Calculated properties

tetragonal Ni₂LiSi₃ in I4₁/amd by PBE → enthalpy of formation -0.22 eV/atom
IrCuAl2 in P4/mmm by PBEsol → enthalpy of formation -0.58 eV/atom
rhombohedral Fe₂BiScO₆ in R3 by PBE+U → enthalpy of formation -2.22 eV/atom
scheelite-type TcRbO₄ in I4₁/a by LDA → enthalpy of formation -2.11 eV/atom
KGeI3 in Pm-3m by TPSS → enthalpy of formation -0.87 eV/atom
Ga6AsSb5 in Cm by PBE+D3 (remark: doubtful: it includes the strain energy of another functional's geometry) → enthalpy of formation -0.19 eV/atom
rhombohedral FeCrSr₃O₆ in R3̄c by PBE+U → enthalpy of formation -2.62 eV/atom
hexagonal ordered W₀.₅Mo₀.₅Sb in P6̄m2 by rSCAN → enthalpy of formation 0.47 eV/atom
tetragonal LaBaC₁₂ in P4/mmm by optB88-vdW (remark: doubtful: it includes the strain energy of another functional's geometry) → enthalpy of formation 1.50 eV/atom
orthorhombic ordered PbZr₀.₅Hf₀.₅O₃ in Pmm2 by PBE → enthalpy of formation -2.55 eV/atom
rhombohedral SnMg₆O₇ in R3̄m by PBEsol → enthalpy of formation -2.44 eV/atom
tetrataenite (FeNi), started as P4/mmm by MACE-MPA-0 (machine-learned potential) → enthalpy of formation -0.05 eV/atom
trigonal ReWSe₂Te₂ in P3m1 by vdW-DF2 (remark: doubtful: it includes the strain energy of another functional's geometry) → enthalpy of formation 0.15 eV/atom
trigonal ordered Sn₀.₃₇₅Ge₀.₃₇₅Si₀.₂₅ in P3m1 by SCAN (remark: doubtful: it includes the strain energy of another functional's geometry) → enthalpy of formation 0.12 eV/atom
orthorhombic ordered Ti₀.₅Hf₀.₅Si in Pmmm by PW91 → enthalpy of formation -0.45 eV/atom
trigonal Sn₈Ag₃Au₅ in P3̄m1 by PW91 (remark: doubtful: it includes the strain energy of another functional's geometry) → enthalpy of formation -0.11 eV/atom